When the aqueous cleavage of the Si-N bond of Si(CH3)(OH)2-NHSiH3 (a cluster model of SiCN) by HF (3 further explicit waters, etchant at 1 mol/L, associative path) is calculated with ωB97M-V/SMD//B3LYP-D4 (remark: this method missed its lab check; the change with temperature is unreliable; ωB97M-V's Si-N barriers are far below those from measured etch rates), the maximum Gibbs energy rise from the reactants or any minimum to a later transition state at 80 °C is 59.3 kJ/mol and the base-10 logarithm of the per-bond Eyring rate in s⁻¹ at 80 °C and an etchant concentration of 1 mol L⁻¹ is 4.1.
When Si–Si cleavage through HF-assisted water attack on SiH2(SiH3)-SiH3 (a molecular model of silicon) in aqueous solution (3 more waters included explicitly, 1 mol dm⁻³ etchant, proceeds directly with no adduct) is calculated with ωB97M-V/SMD//B3LYP-D4 (remark: this method missed its lab check; the change with temperature is unreliable), the maximum Gibbs energy rise from the reactants or any minimum to a later transition state at 80 °C is 149.0 kJ/mol and the base-10 logarithm of the per-bond Eyring rate in s⁻¹ at 80 °C and an etchant concentration of 1 mol L⁻¹ is -9.2.